{"compound": "Ba3ZnPtO6", "space_group": "R-3c", "system": "La on Ba's site, in the growth that favours it most", "method": "r2SCAN with HSE06 band edges", "remark": "further charges may be stable", "formation energy with Fermi level at valence band top (charge +1) [eV]": -0.94}
{"compound": "wurtz-stannite copper zinc silicon sulfide", "system": "Mg substitutional on Cu, in the growth that favours it most", "method": "r2SCAN with HSE06 band edges", "formation energy with Fermi level at valence band top (charge -1) [eV]": 4.78}
{"compound": "Cd3ZnO4", "space_group": "Pmn21", "system": "Pm on Cd's site, site 2a at 0 0.16 0, in the growth that favours it most", "method": "r2SCAN with HSE06 band edges", "remark": "further charges may be stable; Its formation energy is below zero at every Fermi level, so either the crystal takes up this defect in bulk, or a competing phase that would limit it isn't listed", "formation energy with Fermi level at valence band top (charge 0) [eV]": -0.44}
{"compound": "Hf2ON2", "space_group": "I4/mmm, tetragonal", "system": "C substitutional on N, in the growth that favours it most", "method": "r2SCAN with HSE06 band edges", "formation energy with Fermi level at valence band top (charge +2) [eV]": 2.31, "formation energy with Fermi level at valence band top (charge 0) [eV]": 2.94, "formation energy with Fermi level at valence band top (charge -1) [eV]": 3.96}
{"compound": "Y5ScN6 (yttrium scandium nitride)", "space_group": "C2/m, monoclinic", "system": "O substitutional on N, site 8j at 0.24 0.34 0.75, in the growth that favours it most", "method": "r2SCAN with HSE06 band edges", "remark": "further charges may be stable; Its formation energy is below zero at every Fermi level, so either the crystal takes up this defect in bulk, or a competing phase that would limit it isn't listed", "formation energy with Fermi level at valence band top (charge 0) [eV]": -0.66}
{"compound": "scrutinyite-type stannic oxide", "system": "Nb substitutional on Sn, in the growth that favours it most", "method": "r2SCAN with HSE06 band edges", "remark": "further charges may be stable", "formation energy with Fermi level at valence band top (charge +1) [eV]": -3.17, "formation energy with Fermi level at valence band top (charge 0) [eV]": -0.06}
{"compound": "open-framework Si (Si24)", "space_group": "Cmcm", "system": "interstitial Li, in the growth that favours it most", "method": "r2SCAN with HSE06 band edges", "formation energy with Fermi level at valence band top (charge +1) [eV]": -0.45, "formation energy with Fermi level at valence band top (charge 0) [eV]": 0.56}
{"compound": "Ruddlesden-Popper HfSr2O4", "system": "N substitutional on O, site 4c at 0 0.5 0, in the growth that favours it most", "method": "r2SCAN with HSE06 band edges", "remark": "further charges may be stable; The perfect crystal gains by a distortion that a defect or a carrier set off in another calculation, so it is probably unstable at 0 K, and these numbers are for the undistorted form", "formation energy with Fermi level at valence band top (charge 0) [eV]": 1.64}
{"compound": "Sr6YAlB6O18", "space_group": "R-3, rhombohedral", "system": "Co substitutional on Y, in the growth that favours it most", "method": "r2SCAN with HSE06 band edges", "remark": "further charges may be stable", "formation energy with Fermi level at valence band top (charge +1) [eV]": -0.88}
{"compound": "Mg3BN3", "space_group": "P63/mmc", "system": "Gd on Mg's site, site 2b at 0 0 0.25, in the growth that favours it most", "method": "r2SCAN with HSE06 band edges", "formation energy with Fermi level at valence band top (charge +1) [eV]": -0.92, "formation energy with Fermi level at valence band top (charge 0) [eV]": 1.55, "formation energy with Fermi level at valence band top (charge -1) [eV]": 4.78}
{"compound": "TeO3", "space_group": "R-3c", "system": "Te vacancy, in equilibrium with the phases into which the crystal would decompose", "method": "r2SCAN with HSE06 band edges", "formation energy with Fermi level at valence band top (charge +2) [eV]": 3.57}
{"compound": "hexagonal BTO", "space_group": "P6_3/mmc, hexagonal", "system": "Ta substitutional on Ti, site 2a at 0 0 0, in the growth that favours it most", "method": "r2SCAN with HSE06 band edges", "remark": "further charges may be stable; The perfect crystal gains by a distortion that a defect or a carrier set off in another calculation, so it is probably unstable at 0 K, and these numbers are for the undistorted form", "formation energy with Fermi level at valence band top (charge 0) [eV]": 0.19}
{"compound": "ilmenite-type magnesium metagermanate", "space_group": "R-3, rhombohedral", "system": "O self-interstitial, in the growth that favours it most", "method": "r2SCAN with HSE06 band edges", "remark": "further charges may be stable", "formation energy with Fermi level at valence band top (charge +2) [eV]": 1.63}
{"compound": "beta-silicon nitride", "system": "interstitial Ta atom, in the growth that favours it most", "method": "r2SCAN with HSE06 band edges", "formation energy with Fermi level at valence band top (charge +5) [eV]": 1.04, "formation energy with Fermi level at valence band top (charge +4) [eV]": 0.18, "formation energy with Fermi level at valence band top (charge +3) [eV]": 0.22, "formation energy with Fermi level at valence band top (charge +2) [eV]": 0.95}
{"compound": "Cu2HgO4 (copper mercury oxide)", "space_group": "I4_1/a, tetragonal", "system": "antisite Cu on the Hg sublattice, in equilibrium with the phases into which the crystal would decompose", "method": "r2SCAN with HSE06 band edges", "formation energy with Fermi level at valence band top (charge 0) [eV]": 1.23}
{"compound": "Ba2LaBiO6", "space_group": "C2/m", "system": "La on Ba's site, in the growth that favours it most", "method": "r2SCAN with HSE06 band edges", "formation energy with Fermi level at valence band top (charge +1) [eV]": -1.44}